DFT results

reaction AlH(acac)* → Al(acac)* + H* on Al/Ir-terminated IrAl(110), acac: acetylacetonate / RPBE//rev-vdW-DF2 (remark: this method puts whole depositions too far uphill; a bond is so stretched that an adsorbate may be little more than its pieces) / reaction energy (each species adsorbed separately): -0.04 eV